Computed values

## clean mixed-dimer 2×4 reconstruction of InP(001), reaction Sb2(g) → Sb2* (adsorption of a growth species), periodic cell with a 2.77 nm² cross section
r2SCAN+rVV10 results
remark: a bond of the slab itself opens
shortest bond from the adsorbed Sb to the surface's In: 2.74 Å